{"compound": "Ca2Pt2Cd", "space_group": "Immm, no. 71", "method": "RPBE + Boltzmann transport", "remark": "the same calculation in r2SCAN missed its lab check", "ρph along the a axis at 373 K [uOhm cm]": 11.5, "b-axis phonon-limited resistivity at 373 K [uOhm cm]": 12.4, "electrical resistivity due to phonon scattering at 373 K, current along c [uOhm cm]": 17.4, "orientationally averaged phonon-limited resistivity at 373 K [uOhm cm]": 13.3}
{"compound": "antipolar o-Hf0.5Zr0.5O2 (Pbca) with Ti substituted at 12.5% of the cation sites", "system": "clamped to the polar phase's (001) plane at +2% biaxial strain, in its own lowest orientation, one quasi-random Hf14Zr14Ti4O64 cell", "method": "r2SCAN+rVV10", "volume per cation site [Å^3]": 33.28, "σ∥ (mean in-plane stress, tensile positive) [GPa]": 7.9}